Compound	Case	Theory	Remark	Distance of closest approach (at 1 eV) [Å]	Distance of closest approach (at 3 eV) [Å]	Distance of closest approach (at 10 eV) [Å]	Distance of closest approach (at 30 eV) [Å]	Distance of closest approach (at 100 eV) [Å]
isolated system of one neutral argon atom and one neutral platinum atom	head-on impact, CM-frame energies, lowest electronic state obtained	scalar-relativistic MP2	not checked against measurements; lacks spin-orbit coupling, which matters here	1.905	1.763	1.558	1.336	1.073